rev-vdW-DF2 gives Hf(NH)I₂* dissociation into HfI₂* and NH* on the Hf/N-terminated HfN(100) surface (remark: the program warned about an electronic state) a d(Hf–N) at the transition state for the bond being cleaved of 3.41 angstrom, a magnitude of the TS imaginary frequency with the slab atoms held fixed of 183 cm⁻¹, a net Bader charge of the adsorbate at the transition state of -1.20 e and a ΔZPE‡ (forward) of -0.03 eV.